LAK on r²SCAN geometries gives an O atom (bonded to 1 In, 1 Ga and 1 Zn at 1.89 to 2.18 Å) in non-crystalline InGaZnO4 (melt-quench model no. 5, without defects) (remark: such values missed their lab check; a learned potential made the glass) a ¹⁷O QCC (C_Q) of 3.40 MHz.